DFT results

According to HISS, V4O9 (Pnma) (remark: doubtful) has a calculated VBM–CBM gap of 1.91 eV.
According to DFT-PBEsol, YGaN2 (C2/m) has a calculated VBM–CBM gap of 1.49 eV.